First-principles data

When Cs3BN2 [No. 14] is calculated with r2SCAN+rVV10, the volume is 25.6 Å³/atom.
When KSb4F13 [No. 87] is calculated with r2SCAN+D3, the net moment is 0.00 μB/atom.
When GeP2 [Pmc21] is calculated with r2SCAN+rVV10, the hole mass in the heaviest direction is 2.15 mₑ, the holes' distance to the next band at their edge is 0.23 eV, the electrons' least distance to the next band, among the states near their edge is 0.00 eV, the holes' least distance to the next band, among the states near their edge is 0.00 eV and the limited density-of-states mass of the electrons is 0.92 mₑ.
We ran r2SCAN+rVV10 on SrY2Se4 [No. 10] and found that its Fröhlich coupling α of the electrons is 1.62, its binding of the electrons' large polaron is 45.9 meV, its Fröhlich coupling α of the holes is 1.96, its binding of the holes' large polaron is 55.3 meV, its mean energy of the longitudinal polar phonons is 28 meV and its static permittivity behind the polarons is 12.6.